DFT results

Q: What does DFT (PBEsol) give for TiSiO₄ [C2] (-1% (010) biaxial strain) (remark: doubtful)?
A: The conduction-band effective mass is 1.99 m_e.

Task: estimate the DFT-LDA result for a two-dimensional crystal of GaSe.
Answer: conduction-band effective mass 0.15 m_e

Task: estimate the DFT (PBE) result for ZrSi₂O₆ [C222] (ε_[100] = -1%, uniaxial).
Answer: conduction-band effective mass 0.66 m_e

Task: estimate the DFT (PBEsol) result for ZnMgSi₂O₆ [C2/c].
Answer: conduction-band effective mass 0.45 m_e

Task: estimate the DFT (PBE) result for PbGeZrTiO₆ [Pmm2].
Answer: conduction-band effective mass 0.41 m_e

Task: estimate the PBE+D3 result for Sn₃SSe₅ [R3].
Answer: conduction-band effective mass 0.28 m_e

Q: What does r2SCAN meta-GGA give for CoLi₂Cl₄ [Cmmm] (-4.5% (001) biaxial strain) (remark: doubtful)?
A: The conduction-band effective mass is 5.42 m_e.

Q: What does DFT (PBEsol) give for Li7BiO6 [R3]?
A: The conduction-band effective mass is 0.72 m_e.

Task: estimate the mBJ result for InAlSb2 [P-4m2] (+0.5% uniaxial strain along [100]) (remark: doubtful).
Answer: conduction-band effective mass 0.08 m_e

Q: What does DFT (PBE) give for Zn₈S₂Se₃Te₃ [Pm]?
A: The conduction-band effective mass is 0.10 m_e.

Task: estimate the DFT (PBE) result for AgLi₄Br₅ [I4/mmm] (at p = 1 GPa).
Answer: conduction-band effective mass 0.39 m_e

Q: What does DFT (PBE) give for Li2SrNb2O7 [I4/mmm] (+0.5% uniaxial strain along [001])?
A: The conduction-band effective mass is 0.42 m_e.

Task: estimate the DFT (PBE) result for Zn₂Mg₂S₃Te [P3m1].
Answer: conduction-band effective mass 0.18 m_e

Q: What does DFT (PBE) give for CsFeS2 [Immm] (remark: doubtful: it relaxed to a cell whose proportions differ from the given one's by over 8%)?
A: The conduction-band effective mass is 3.08 m_e.

Task: estimate the DFT (PBEsol) result for NbYO₄ [Imm2].
Answer: conduction-band effective mass 1.07 m_e

Task: estimate the rev-vdW-DF2 result for WMoTe4 [P-6m2] (+1.5% biaxial strain in the (0001) plane) (remark: doubtful).
Answer: conduction-band effective mass 0.79 m_e

Task: estimate the vdW-DF-cx result for NaK₂Cl₃ [I4/mmm] (-2% (001) biaxial strain).
Answer: conduction-band effective mass 0.45 m_e

Task: estimate the GFN1-xTB (tight binding) result for ordered Ge₀.₁₈₇₅Si₀.₈₁₂₅ [Cm] (ε_[100] = +2%, uniaxial).
Answer: conduction-band effective mass 0.36 m_e

Q: What does DFT (PBE) give for AuCs₃Se [P6₃/mmc]?
A: The conduction-band effective mass is 0.57 m_e.

Task: estimate the r2SCAN meta-GGA result for WZrO₅ [Pm] (-1% (001) biaxial strain).
Answer: conduction-band effective mass 0.82 m_e

Task: estimate the DFT (PBEsol) result for AgRbO [I4/mmm] (-1% (100) biaxial strain).
Answer: conduction-band effective mass 0.48 m_e

Task: estimate the GLLB-SC result for ZnCd₂Cl₆ [P-3m1].
Answer: conduction-band effective mass 0.43 m_e

Q: What does DFT (PBEsol) give for BiLi₂PO₆ [R3]?
A: The conduction-band effective mass is 0.53 m_e.

Q: What does DFT (PBEsol) give for a two-dimensional crystal of ordered As₂Se₁.₅S₁.₅ (+1% uniaxial strain along the shortest lattice vector)?
A: The conduction-band effective mass is 0.89 m_e.

Q: What does DFT (PBE) give for Sn₃HfO₈ [Pmmm] (at p = 4.5 GPa)?
A: The conduction-band effective mass is 0.20 m_e.

Q: What does r2SCAN meta-GGA give for defect chalcopyrite Ga₂ZnSe₄ [I-4]?
A: The conduction-band effective mass is 0.17 m_e.

Task: estimate the DFT (PBEsol) result for Ta₂SnBa₃O₉ [P6₃/mmc] (remark: doubtful).
Answer: conduction-band effective mass 1.11 m_e

Q: What does r2SCAN meta-GGA give for Ag₂Li₃F₅ [Immm] (-1.6% (001) biaxial strain)?
A: The conduction-band effective mass is 0.96 m_e.

Task: estimate the DFT (PBEsol) result for ordered W₀.₇₅Mo₀.₂₅O₃ [P4/mmm] (ε_[001] = -1%, uniaxial) (remark: doubtful: the gap is so narrow that the bands may be inverted).
Answer: conduction-band effective mass 0.21 m_e

Q: What does r2SCAN meta-GGA give for HgBaGeSe₄ [Ama2]?
A: The conduction-band effective mass is 0.47 m_e.

Q: What does DFT (PBE) give for Nowotny–Juza ZnLiN?
A: The conduction-band effective mass is 0.08 m_e.

Task: estimate the DFT (PBE) result for NbTaLi₂O₆ [R-3] (+1.6% (0001) biaxial strain).
Answer: conduction-band effective mass 0.61 m_e